First-principles data

amorphous SiO2 with 4.1 OH per nm², Zr atom (in a molecule with no bond to the surface; bonded to 3 N and 5 C) of intact adsorbed ZrCp(NMe2)3, coverage 0.69 per nm² | r²SCAN on r²SCAN+rVV10 geometries (remark: one small patch, and a learned potential made the glass; the surface is metastable, as it has a lower form; at best metastable, as a reacted form is lower) | ground-state partial charge on Zr from Bader analysis: 2.27 e | Q_Bader of Zr (final state, incl. core-hole charge): 2.14 e | screening electrons gained by the adsorbate with the core hole (Bader count, which overstates charge transfer): 0.08
gas-phase reaction Fe(CO)4(py) → Fe(CO)4 + pyridine, py: pyridine | a collision-limit estimate on PBE0-D3(BJ) (remark: not checked against measurements; a ground state's spin is unsure) | maximum possible log10 k∞ at 200 °C, k∞ in s⁻¹: 8.1 | maximum possible log10 k∞ at 300 °C, k∞ in s⁻¹: 10.1 | maximum possible log10 k∞ at 400 °C, k∞ in s⁻¹: 11.6
decomposition of surface-bound Ru(cyclo-C(CHCH3)CHCHCHCHCH)(CH2CHCHCH2) to adsorbed Ru(CH2CHCHCH2) and adsorbed cyclo-C(CHCH3)CHCHCHCHCH on ruthenium (10-11) | harmonic transition-state theory on RPBE//rev-vdW-DF2 (remark: no saddle, and the path may rise further) | log10 of the site-normalized backward rate constant in s⁻¹ at unit coverages, 300 °C: 6.8
wurtzite AlN (space group P63mc), Mg migration by the interstitial mechanism, path: the lowest for long-range travel within one plane, charge +2 | hybrid DFT (HSE06) (remark: a rival form or path lies close; not checked against measurements) | migration volume (positive if pressure raises the barrier): 1.3 Å^3 | rate of change of the diffusion barrier with equibiaxial tensile strain in the (001) plane: -36 meV/% | minimum strain derivative of the migration barrier over orientations, uniaxial stress along [100] (tensile strain positive): -48 meV/% | (∂E_m/∂ε)_max over orientations, uniaxial stress along [100], tension positive: 18 meV/%
fluorinated anatase TiO2(101) carrying 10.3 F/nm², ligand transfer F* + Si(CH3)4 → CH3* + SiF(CH3)3, which hands CH3 to a top Ti atom (originally bonded to 4 O and 2 F), periodic surface cell, 1.16 nm² in area | transition-state theory on HSE06-D3(BJ)//r²SCAN+rVV10 (remark: r2SCAN+rVV10 missed its lab check on barriers) | log10 of the rate constant (s⁻¹) from the adsorbed state at 150 °C: -12.7 | log10 of the rate constant (s⁻¹) from the adsorbed state at 250 °C: -8.1 | log10 of the rate constant (s⁻¹) from the adsorbed state at 350 °C: -4.9
interstitial H in amorphous In-Ga-Zn oxide (In:Ga:Zn = 3:1:2) | hybrid DFT (HSE06) (remark: a learned potential made the glass; the activation energy is too high, to judge by measurements) | inter-sample standard deviation of the long-range activation barrier for migration from the deepest site, charge state +1: 0.16 eV
reduced-density amorphous InGaZnO4 (ρ = 5.53 g cm⁻³), O atom (bonded to 2 In and 2 Zn at 1.92 to 2.21 Å), defect-free, melt-quenched sample 7 | HSE06 on r²SCAN geometries (remark: such values missed their lab check; a learned potential made the glass) | ¹⁷O NMR quadrupolar coupling parameter C_Q: -1.01 MHz
MoBr4 + Si2H6 → MoHBr3 + SiH3SiH2Br TS (ligand exchange, gas phase), on the triplet potential energy surface | ωB97X-D3(BJ) | abs(ν_imag): 186 cm^-1 | bond length d_Mo–Si of the additional bond between the two reacting species: 2.82 Å | Mayer bond order of the extra molybdenum–silicon bond connecting the two reactant fragments: 0.38 | net Hirshfeld charge on the first reactant moiety: 0.02 e | total spin population on the atoms of the first reactant: 1.95